Simulation summary

r2SCAN molecular dynamics run on unsupported monolayer h-BN, one impact of a neutral 50 eV Ar atom, incident at 75° from the normal, on a line that passes 1.75 Å from N at the top and 1.78 Å from B at the top, slab at 0 K (remark: not checked against measurements; one trajectory, not a mean) finished: no. of slab bonds still broken at the end = 0.00
LAK on r2SCAN geometries run on a-InZnO (In:Zn = 1:3), Zn atom (bonded to 4 O; to 3 O without the defect; 2.41 Å from the defect) at interstitial H (charge -1; as a hydroxyl; nearest metals Zn at 2.4 Å, Zn at 2.4 Å, Zn at 2.7 Å, Zn at 2.8 Å and Zn at 2.9 Å) (remark: such values missed their lab check; a learned potential made the glass; it may ionize in a larger cell; metals trap two of the electrons, and in HSE06 such forms are almost never as stable as charge +1; includes a lasting rearrangement of the glass) finished: nuclear quadrupole coupling constant C_Q of ⁶⁷Zn = 29.0 MHz
r2SCAN+rVV10 run on InGaZnO4 (amorphous, surface OH: 6.9 nm⁻²), band of the Ga-O stretch of OH bonded to Ga (one mode per cell) at the reacting site after the step O-Si(SiCl3)Cl2* + H2O → O-Si(SiCl3)Cl(OH)* + HCl (earlier: Si2Cl6 binds at O-H and loses Cl as HCl; SiCl3 = trichlorosilyl), computational cell 1.2 nm² in area (remark: such values missed their lab check in r2SCAN+rVV10; one small patch, and a learned potential made the glass; the product may have lower forms) finished: harmonic frequency = 598 cm⁻¹
ωB97M-V//ωB97X-D3(BJ) run on the gas-phase dissociation SnF(hmds)⁺ → Sn(hmds) + F⁺, hmds: bis(trimethylsilyl)amido (remark: not checked against measurements) finished: energy of dissociation at 0 K = 14.64 eV
r²SCAN run on interstitially incorporated Co in amorphous ZrO2, E_F = E_CBM − E_g/2 (remark: not checked against measurements; a learned potential made the glass) finished: lowest-energy charge state = 2 e
HSE06 on r2SCAN geometries run on a-InZnO (In:Zn = 1:1), Zn atom (bonded to 5 O at 2.02 to 2.20 Å), defect-free, melt-quenched sample 6 (remark: such values missed their lab check; a learned potential made the glass) finished: nuclear quadrupole coupling constant C_Q of ⁶⁷Zn = 24.6 MHz
r²SCAN run on amorphous In-Ga-Zn oxide (In:Ga:Zn = 2:3:1), Zn atom (bonded to 4 O at 1.91 to 1.97 Å), defect-free, quenched sample 7 (remark: such values missed their lab check; a learned potential made the glass; the sign means little, as η is near 1) finished: nuclear quadrupole coupling constant C_Q of ⁶⁷Zn = 15.6 MHz, asymmetry parameter of the nuclear quadrupole interaction = 0.92
binary-encounter-Bethe (BEB) theory on G0W0 levels//ωB97X-D3(BJ) run on gaseous Ge(OAc)2, name: bis(acetato)germanium (remark: not checked against measurements) finished: total ionization cross section at an incident electron energy of 10 eV = 0.0524 Å², total ionization cross section at an incident electron energy of 12 eV = 0.458 Å², total ionization cross section at an incident electron energy of 15 eV = 1.86 Å², total ionization cross section at an incident electron energy of 20 eV = 5.57 Å², total ionization cross section at an incident electron energy of 30 eV = 11.5 Å², total ionization cross section at an incident electron energy of 50 eV = 17.0 Å²
binary-encounter-Bethe (BEB) theory on G0W0 levels//ωB97X-D3(BJ) run on gaseous NiPr, name: isopropylnitrene (remark: this method missed its lab check) finished: total electron ionization (EI) cross-section maximum = 10.2 Å²
LAK on r2SCAN geometries run on amorphous InGaZnO_x (In/Ga/Zn molar ratio 1/1/2), Ga atom (bonded to 4 O; 3.22 Å from the defect) at an O vacancy holding one H (charge +1; as H on metal; the missing O was bonded to 1 In, 1 Ga and 2 Zn; nearest metals Ga at 1.8 Å, Zn at 2.2 Å, In at 2.5 Å, Zn at 2.9 Å and Ga at 3.2 Å) (remark: such values missed their lab check; a learned potential made the glass) finished: C_Q (e²qQ/h) of ⁷¹Ga = 18.7 MHz
ωB97X-D3(BJ) run on transition state of the gas-phase reaction Hf(CH3O)(MeCp)2(CH3) + cyclo[CH2SiH2CH2SiH2] → Hf(CH2SiH2CH2SiH2(cyclo[CHCHCHCHC(CH3)]))(CH3O)(MeCp)(CH3), singlet path; second reactant: a molecular model of a carbosilane ring of two Si; surface modeled: a low-k organosilicate (remark: another of the model's groups binds in the highest saddle, which may lie too low) finished: breaking Hf–C bond length = 2.60 Å, Mayer bond order (MBO) of the Hf–C bond being broken = 0.62, breaking Si–C bond length = 2.01 Å, Mayer bond order (MBO) of the Si–C bond being broken = 0.77, r(Hf–C) for the bond being formed = 2.54 Å, BO_Mayer(Hf–C) of the forming bond = 0.40
HSE run on O_i near the SiO2/4H-SiC(0001) and (000-1) interfaces (structure model 3), 0.7 Å into the amorphous SiO2 from interface 1, the Si face, (0001), of 4H-SiC against SiO2, bonded to 1 C + 1 Si at charge +2, bonded to 2 Si at charge -2 (remark: one site in one model; this method missed its lab check) finished: +2/0 CTL referenced to the 4H-SiC VBM = 0.45 eV, thermodynamic charge-transition level ε(+2/0) below the conduction-band minimum of 4H-SiC = 2.69 eV, thermodynamic charge-state transition energy (+2/0) measured from the valence band top of amorphous SiO2 = 3.00 eV, conduction band minimum of amorphous SiO2 minus the (+2/0) charge transition level = 4.48 eV
r2SCAN on r2SCAN+rVV10 geometries run on adsorbate-free β-Si3N4(0001), C atom (in CH3; bonded to 3 H, and to Si of the surface) of reacted Pt(MeCp)Me3 (split into C9H15Pt (on N and Si) and H (on N)), surface coverage 0.67 nm⁻² (remark: the surface is metastable, as it has a lower form; other products may be lower) finished: ground-state q_Bader(C) = -0.78 e, Q_Bader of C (final state, incl. core-hole charge) = -1.45 e, adsorbate's uptake of Bader electrons in response to core ionisation (overstates the charge transfer) = 0.27
a mean-field microkinetic model on r2SCAN+rVV10//rev-vdW-DF2 (worse than guessing on published processes) run on thermal ALD of Ru on Ru(0001) from Ru(hfac)2(CO)2, then HCOOH, doses: 10 Pa for 2 s then 100 Pa for 10 s, with 5 s purges, hfac: hexafluoroacetylacetonate (remark: this model missed its lab check; the model has no sink for the precursor's carbon, so any that stays limits growth; no growth of Ru, with solid C favoured; that may be false, as this functional puts deposition too far uphill) finished: net growth per cycle of ruthenium at a deposition temperature of 100 °C = 0.0058 atoms/nm², net growth per cycle of ruthenium at a deposition temperature of 200 °C = 0.0075 atoms/nm²
LAK ΔSCF on r2SCAN geometries run on a-SiO2 between two Mo(110) contacts (1.8 extra O/nm²), added C atom (bonded to 1 Si at 1.84 Å and 3 Mo at 2.09 to 2.20 Å; 1.4 Å outside the electrode's outer plane) at C on O's site (1.4 Å outside the electrode's outer plane) in a stack (remark: atoms' shifts narrowly missed their lab check; one small model of the interface; the stack has a lower, rebuilt form; the oxide's binding energies are probably too high) finished: C 1s XPS peak position in binding energy (E_F = 0, calibrated to one measured peak) = 282.24 eV
rev-vdW-DF2//r2SCAN+rVV10 run on α-cristobalite SiO2(101) with a single-silanol density of 4.9 nm⁻², reaction O-GaEt2* + OH → O-GaEt(CH2CH2)* + H2O (hydrogen abstraction by a radical; following O-H* + GaEt3 → O-GaEt2* + C2H6; the grafted Ga is bonded to one O and one OH of the surface), simulation box cross-sectional area: 1.63 nm2 (remark: not checked against measurements; no saddle was found) finished: maximum rise in energy from any state to a later one on the full reaction and desorption profile = 0.56 eV